DFT results

Within r2SCAN+rVV10, Tl3YAc2Te6 (C2/m) is found to have a volume of 37.8 Å³ per atom.
Bi₂In₁₅Ba₂ (R-3m) was studied in r2SCAN, where its volume equals 29.3 Å³ per atom.
Ce₃CaP₄ (Cmmm) was studied in r2SCAN, where its volume equals 25.5 Å³ per atom.
Within r2SCAN, Ba2PtGa7 (P-4m2) is found to have a volume of 22.0 Å³ per atom.
Within r2SCAN, Au₃Ca (P6₃/mmc) is found to have a volume of 19.8 Å³ per atom.
Within r2SCAN+U, CrAsO₄ (I4₁md) is found to have a volume of 9.6 Å³ per atom.
Within r2SCAN, Pd₂RhSb₆ (P-31m) is found to have a volume of 23.5 Å³ per atom.
SnPd₄Mg₅ (P4/mmm) was studied in r2SCAN, where its volume equals 17.2 Å³ per atom.
MnSrBaO₄ (I4mm) was studied in r2SCAN+U, where its volume equals 13.8 Å³ per atom.
BiBaF₇ (Pa-3) was studied in r2SCAN, where its volume equals 14.1 Å³ per atom.
Within r2SCAN, TlAsOF₄ (P2₁/c) is found to have a volume of 15.6 Å³ per atom.
InTi₄C₂S (P-6m2) was studied in r2SCAN, where its volume equals 13.8 Å³ per atom.